DD-PBE0 on HSE06 geometries run on MgO (space group Fm-3m), N on O's site next to a vacancy of Mg, charge -1, spin 1, about C2v symmetry finished: net spin on all the Mg atoms = 0.07 electrons, net spin on all the N atoms = 1.68 electrons, net spin on all the O atoms = 0.26 electrons